Simulation summary

[DFT-r2SCAN] amorphous In-Ga-Zn-O (In:Ga:Zn = 2:1:3), Zn atom (bonded to 4 O; 3.00 Å from the defect) (the lower in shift of 2 such) at interstitial H (charge -1; as a hydroxyl; nearest metals In at 2.5 Å, In at 2.5 Å, Zn at 2.9 Å, In at 2.9 Å and Zn at 3.0 Å) (remark: not checked against measurements; a learned potential made the glass; metals trap two of the electrons, and in HSE06 such forms are almost never as stable as charge +1; includes a lasting rearrangement of the glass; without the cell's charged background, about 0.2 eV higher per unit of positive charge; with the core hole its sign may differ): ΔEB(Zn 1s, initial state) with respect to the pristine-film Zn average = -0.09 eV, Zn 1s binding energy shift without final-state effects, relative to the same atom in the absence of the defect = -0.01 eV
[HSE06//r2SCAN+rVV10] α-quartz SiO₂(0001) with 9.7 F per nm², after replacing 2.1 O per nm² by 2 F each, removal of one surface atom as SiF4(g), 1.44 nm² cell (remark: not checked against measurements; an upper bound): E_removal (easiest site found, any ligands from the surface) = 1.18 eV
[TASK on r2SCAN geometries] GaAs (F-43m) with Al on 3.12% of the Ga sites (6.9×10²⁰ cm⁻³), periodic array of neutral dopants, at the undoped r2SCAN lattice, no spin-orbit coupling (remark: not checked against measurements): shift of the valence band maximum on doping, referenced to the host atomic cores = -0.019 eV, fraction of spectral weight preserved at the valence band edge = 100 %, percentage contribution of aluminum to the valence band maximum (VBM) = 0.4 %, shift of the conduction band minimum on doping, referenced to the host atomic cores = 0.028 eV, spectral weight PKm(k) of the conduction band edge state = 97 %, projection of the CBM state onto Al = 0.3 %
[transition-state theory with Eckart tunneling on ωB97M-V//ωB97X-D3(BJ)] gas-phase reaction HfCpCl3 + cyclo[CH2SiH2CH2SiH2] → Hf(CH2SiH2CH2SiH2(cyclo[CHCHCHCHCH]))Cl3, second reactant: a molecular model of a carbosilane ring of two Si; surface modeled: a low-k organosilicate (remark: not checked against measurements; another of the model's groups binds in the highest saddle, which may lie too low): log₁₀[k∞(100 °C)/(cm³ molec⁻¹ s⁻¹)] = -45.4, log₁₀[k∞(200 °C)/(cm³ molec⁻¹ s⁻¹)] = -39.2, log₁₀[k∞(300 °C)/(cm³ molec⁻¹ s⁻¹)] = -35.2, log₁₀[k∞(400 °C)/(cm³ molec⁻¹ s⁻¹)] = -32.3
[r2SCAN on HSE06 geometries] indium gallium zinc oxide (#10), defect pair of a zinc-on-gallium antisite and an oxygen vacancy defect, Ga and Zn ordered in rows, charge 0, spin 1/2, on the O site with 2 Ga and 2 Zn at a mean 1.99 Å, about Cs symmetry, nucleus: O with 2 Ga at 1.87 to 1.95 Å and 2 Zn at 2.05 to 2.21 Å, 2.21 Å from the atom with the most spin, mean of 2 alike (remark: this charge is never the stable one): spin density integrated over the atom's Voronoi cell = 0.042 electrons
[HSE06 ΔSCF on r2SCAN+rVV10 geometries] bare monoclinic HfO2(-111), surface O atom (bonded to 2 Hf, and to Si of the adsorbate; 0.1 Å above the adsorbate-free surface's top heavy atom) beside reacted SiBr4 (split into Br3Si (on Hf and O) and Br (on Hf)), coverage 0.76 per nm² (remark: its lab check passed, but had no case like this; other products may be lower): O 1s BE (vs. E_vac of the adsorbate-free surface, one-point calibration to experiment) = 536.96 eV, ΔBE(O 1s) vs. the substrate peak = 1.47 eV
[RPBE//rev-vdW-DF2] dissociation of adsorbed MoO₂I into adsorbed MoO₂ and I on Mo/Si-terminated tetragonal MoSi₂(110) (remark: this method puts whole depositions too far uphill): reaction energy at infinite separation of the adsorbed species = 0.13 eV
[r2SCAN+rVV10] anatase TiO₂(001) after O-to-Cl exchange of 3.1 O atoms/nm² (2 Cl per O removed), starting from the clean surface, removal of one surface atom as TiCl4(g), 1.28 nm² cell (remark: not checked against measurements; a rebuilt layer, which a real surface needn't reach; an upper bound; the starting surface has a lower form): E_removal (easiest site found, any ligands from the surface) = 3.42 eV
[optB88-vdW//rev-vdW-DF2] SiF₄* → SiF₃* + F* on a RuSi(110) slab (CsCl type, Ru/Si-terminated) with a preadsorbed Cl coverage of 3.1 nm⁻², 0.97 nm² cell (remark: the same calculation in rev-vdW-DF2 missed its lab check on clean surfaces' barriers; DFT didn't follow the whole path): barrier height from the adsorbed reactant to the transition state = 0.87 eV, reverse activation energy relative to the separately adsorbed products = 1.33 eV, transition-state energy referenced to the vapour-phase reactant = 0.52 eV
[PBEsol on rescaled r2SCAN geometries] rhodium monosilicide (#62), I at a vacancy trap on the Rh sublattice, I next to 5 Rh and 5 Si, one Si atom moved from its own site to a site of Rh, including the vacancy's formation, I taken from HI with release of H2, removed Rh referred to the pure element (remark: not checked against measurements): E_sol (no ZPE) = 5.82 eV, energy of dissolution (r2SCAN ZPVE included) = 5.85 eV
[r2SCAN+rVV10] a shorted capacitor of polar (Pca21) Hf0.5Zr0.5O2 (001) between Ta-ended TaN(111) electrodes, 8 cation planes thick, ordered alloy, rock-salt TaN strained to fit the film, abrupt single-domain model, polarization counted from cubic fluorite, with 1/2 O removed for each outermost cation at its top interface, at the top electrode (remark: this method missed its lab check; an electrode reconstructed; includes any change in the interface's bonding): Φn(P away from electrode) − Φn(P toward electrode) = 0.71 eV, effective charge-screening length l_eff = 0.058 Å
[DFT-r2SCAN] diffusion of the O self-interstitial along the (01-12) twin boundary in corundum Al2O3, charge 0 (remark: this method missed its lab check): diffusion barrier along [21̄1̄0] = 1.68 eV, diffusion barrier along [011̄1̄] = 0.59 eV, migration barrier along the easiest direction, referenced to bulk = -0.62 eV, migration barrier in the easiest direction minus the bulk's, plus the segregation energy = -1.44 eV
[rev-vdW-DF2] Al/Rh-terminated RhAl(110) with one Rh atom 4.3 Å below the surface replaced by Nb: Nb z-coordinate relative to the top atoms of the clean slab (positive towards vacuum) = -4.26 Å, Nb displacement from the ideal lattice site = 0.07 Å, shortest Nb–Al distance = 2.66 Å, shortest Nb–Rh distance = 2.94 Å, q_Bader(Nb) = -0.19 e, maximum host-atom displacement Δr_max = 0.14 Å
[transition-state theory with Eckart tunneling on ωB97M-V//ωB97X-D3(BJ)] protolytic elimination of H₂ from SiH₃N(CH₃)₂ + HBr to form SiH₂BrN(CH₃)₂ in the gas phase (remark: this method missed its lab check on rates): log10 of the fraction of collisions leading to reaction at 100 °C (high-pressure limit) = -19.0, log10 of the fraction of collisions leading to reaction at 200 °C (high-pressure limit) = -15.9, log10 of the fraction of collisions leading to reaction at 300 °C (high-pressure limit) = -13.8, log10 of the fraction of collisions leading to reaction at 400 °C (high-pressure limit) = -12.4
[DFT-HSE06] interstitial O near the interface of amorphous Al2O3 on amorphous InGaZnO4, 4.1 Å into the amorphous InGaZnO4 from interface 2, bonded to 1 Ga + 1 O + 1 Zn at charge 0, bonded to 1 Al + 2 In + 1 Zn at charge -2 (remark: one site in one model; a metastable level; not converged with the cell's size; its depth differs with its charge; this method missed its lab check): trap energy ET − EV for the 0/-1 transition, with respect to the a-InGaZnO₄ valence band = 1.77 eV, E_CBM(a-InGaZnO₄) − ε(0/-1) = 0.86 eV, trap energy ET − EV for the 0/-1 transition, with respect to the a-Al₂O₃ valence band = 1.68 eV, E_CBM(a-Al₂O₃) − ε(0/-1) = 3.76 eV
[transition-state theory on PBEsol with r2SCAN+rVV10's prefactor] isolated Bi(ads) at step B (triangular microfacet) of Cu(111) (remark: the same calculation in r2SCAN+rVV10 missed its lab check on barriers): edge-diffusion jump rate per path along the base of the step at 25 °C = 6.4e+06 s⁻¹, edge-diffusion jump rate per path along the base of the step at 100 °C = 7.3e+07 s⁻¹, edge-diffusion jump rate per path along the base of the step at 250 °C = 1.2e+09 s⁻¹, edge-diffusion jump rate per path along the base of the step at 400 °C = 5.5e+09 s⁻¹
[DFT-r2SCAN] P4̅m2 InAlP₂ with C at 3.4×10²⁰ cm⁻³ on 1.56% of P sites, ordered alloy, periodic array of neutral dopants, at the undoped r2SCAN lattice, no spin-orbit coupling (remark: not checked against measurements): energy of the electron valley a fraction 0.21 from Γ toward Z, referenced to the CBM, undoped host = 0.134 eV, change upon doping in the energy offset from the CBM of the conduction valley at fractional position 0.21 on the path from Γ to Z = -0.018 eV, energy of the conduction valley at R relative to the band edge in the undoped host = 0.267 eV, Δ(ER − E_CBM) of the conduction valley at R on doping = -0.017 eV
[r2SCAN + T-matrix] c-boron nitride, nitrogen monovacancy (V_N), charge +3 (remark: not checked against measurements; the defect's scattering is probably a little low; a charged defect's resonance can depend on the cell's size; a lower structure may have been missed; this charge state may not be the stable one): ν_res, lowest resonant scattering frequency of phonons, sharp or broad, from phase shifts = 19 THz
[HSE06 ΔSCF on r2SCAN+rVV10 geometries] bixbyite (Ia-3) In₂O₃ with a hydroxylated (111) face carrying bridging OH at an areal density of 3.4 nm⁻², Mg atom (in C5H5Mg; bonded to 5 C, and to 2 O of the surface) of the adsorbed product of the step O-H* + MgCp2 → O-Mg(C5H5)* + CpH, coverage 0.56 per nm² (remark: its lab check passed, but had no case like this; its calibration, in a metal, may not carry over; the product may have lower forms): Mg 2p3/2 BE (vs. E_vac of the adsorbate-free surface, one-point calibration to experiment) = 54.68 eV
[RPBE] S-for-Rh substitution at the coincidence-site-lattice interface of RhAl(110) with O-terminated α-quartz SiO₂(0001), one solute atom per 1.25 nm², matched at 10:6 surface cells, rotated by 0°, SiO2 strained by 0.9% and -1.1% (remark: the same calculation in r2SCAN missed its lab check; an idealized interface, with no sites tried inside the SiO2; the partner has distorted; the fracture surfaces are metastable; the conductor would break within itself first; the bare oxygen-rich face may have a lower form): Rice-Wang change in work of separation per solute atom, solute on the RhAl fracture surface (negative if embrittling) = -0.80 eV
[r2SCAN+rVV10] polar orthorhombic (Pca21) HfO2 with Ca on 6.25% of the cation sites and compensating vacancies on 3.12% of the O sites, clamped to the polar phase's (111) plane at -2% biaxial strain, in its own lowest orientation, one quasi-random Hf30Ca2O62 cell: volume per cation = 32.73 Å3, σ∥ (mean in-plane stress, tensile positive) = -7.9 GPa
[PBEsol with a finer k-mesh on r2SCAN+rVV10 geometries] (001)-oriented polar orthorhombic ZrO₂ (space group Pca2_1) between short-circuited (110)-oriented tungsten electrodes, 8 cation planes thick, bcc W strained to fit the film, abrupt single-domain model, polarization counted from cubic fluorite, with 1 O removed for each outermost cation at its top interface, at the bottom electrode (remark: the same calculation in r2SCAN+rVV10 missed its lab check; includes any change in the interface's bonding): Φn(P away from electrode) − Φn(P toward electrode) = -0.49 eV
[DFT-r2SCAN] amorphous In-Ga-Zn-O (In:Ga:Zn = 2:1:2), O atom (bonded to 3 In and 1 Ga; 3.28 Å from the defect) at an O vacancy holding one H (charge +1; as H on metal; the missing O was bonded to 3 In and 1 Zn; nearest metals In at 1.8 Å, Zn at 2.0 Å, In at 2.2 Å, Ga at 3.5 Å and Zn at 3.7 Å) (remark: such values missed their lab check; a learned potential made the glass; includes a lasting rearrangement of the glass; the sign means little, as η is near 1): C_Q (e²qQ/h) of ¹⁷O = -3.78 MHz, EFG tensor asymmetry = 0.91
[r2SCAN+rVV10] one Co adatom at the A step of Ru(0001), the step with a square microfacet (remark: this method missed its lab check on barriers; the slab's magnetism may be an artefact): terrace migration energy for hopping, upper terrace = 0.185 eV, hopping activation energy along the base of the step = 0.695 eV, E_hop for descent over the step (from the upper edge) = 0.471 eV, Ehrlich–Schwoebel barrier for hopping (step-descent saddle energy minus terrace saddle energy) = 0.481 eV
[r2SCAN molecular dynamics] clean Mo(110), one impact of a neutral 25 eV H atom, incident along the normal, on a line that passes 0.87 Å from Mo at the top and 0.84 Å from Mo 2.1 Å below the top, slab at 0 K (remark: one trajectory, not a mean; leaves out the loss to the electrons, which may be larger): projectile–Mo distance of closest approach = 0.81 Å, max. recoil KE of any Mo slab atom = 0.93 eV
[r2SCAN with a full core hole] amorphous ternary oxide containing indium and gallium in a mole ratio of 3 to 1, O atom (neighbours Ga at 1.87 Å (which has 4 O), In at 2.19 Å (6 O), In at 2.33 Å (6 O), In at 2.46 Å (7 O)), defect-free, quenched sample 7, 1 eV broadening, energy scale calibrated to ZnO's measured peak (remark: such values missed their lab check; a learned potential made the glass): rising-edge energy at 0.25 Mb in the O K-edge absorption spectrum = 532.01 eV, intensity-weighted mean energy of the O K-edge absorption (528–548 eV) = 538.16 eV, oxygen K-edge absorption peak energy (1st of 2 peaks) = 533.8 eV, O K-edge XAS peak position (peak 2 of 2) = 538.6 eV
[DFT-HSE06] defect complex of an oxygen vacancy and an added hydrogen atom near the a-HfO₂/a-Al₂O₃ heterointerface, 1.9 Å into the amorphous Al2O3 from interface 1 (remark: one site in one model; shallow levels aren't counted; the passivant doesn't stay bonded at the defect): energetically favored charge state with the Fermi level at the top of the valence band of amorphous HfO₂ = 3 e, equilibrium charge state at EF = EC in a-HfO₂ = 1 e
[r2SCAN+rVV10//rev-vdW-DF2] H₂O(ads) → OH(ads) + H(ads) on Ti₅Si₃(0001) with mixed Si/Ti termination (remark: the same calculation in rev-vdW-DF2 missed its lab check; run without spin, with rev-vdW-DF2's change with spin added; the program warned about an electronic state): barrier height from the adsorbed reactant to the transition state = 0.29 eV, transition-state energy referenced to the vapour-phase reactant = -0.74 eV
[transition-state theory on RPBE with PBEsol's prefactor] a single Pt adatom at a B step (with a triangular microfacet) of Zr(0001) (remark: the same calculation in r2SCAN+rVV10 missed its lab check on barriers; the program warned about an electronic state; the slab's magnetism may be an artefact): rate constant k(25 °C) per path for descent of the step by hopping = 3.5e-10 s⁻¹, rate constant k(100 °C) per path for descent of the step by hopping = 8.4e-06 s⁻¹, rate constant k(250 °C) per path for descent of the step by hopping = 0.82 s⁻¹, rate constant k(400 °C) per path for descent of the step by hopping = 480 s⁻¹
[PBEsol on HSE06 geometries] diamond (carbon), defect pair of a substitutional beryllium dopant and a substitutional oxygen dopant, charge +1, spin 1/2, about Cs symmetry, nucleus: O with 3 C at 1.59 to 1.61 Å and 1 Be at 1.64 Å, part of the defect, 2.73 Å from the atom with the most spin: isotropic hyperfine interaction with the oxygen-17 nucleus = 2.92 MHz, anisotropic part b of the ¹⁷O hyperfine interaction (A∥ = a_iso + 2b) = -1.26 MHz, ¹⁷O quadrupolar coupling constant CQ = 8.00 MHz, spin density integrated over the atom's Voronoi cell = 0.007 electrons
[r2SCAN ΔSCF on HSE06 geometries] Al₀.₂₅Ga₀.₇₅N(0001) with an overlayer of Al₂O₃, O atom (bonded to 2 Al at 1.77 Å and 1 Ga at 2.01 Å; 2.3 Å from the defect's centre; 0.9 Å into the amorphous Al2O3 from the interface at the Ga face (0001) of Al0.25Ga0.75N) at interstitial H (charge -1; 0.3 Å into the amorphous Al2O3 from the interface at the Ga face (0001) of Al0.25Ga0.75N) in a stack (remark: atoms' shifts narrowly missed their lab check; one small model of the interface; the glass has partly ordered): O 1s XPS peak shift toward higher binding energy from the average position inside the amorphous Al₂O₃ before the defect is introduced = -0.94 eV
[r2SCAN+rVV10] one S atom on free-standing pristine monolayer 1H-MoS2 (remark: r2SCAN+rVV10 missed the one such barrier measured; bonds of the sheet break open; the guest pulls one of the sheet's atoms from its place; changing places with one of the sheet's atoms may be far easier): ETS for permeation (relative to the free atom) = 3.58 eV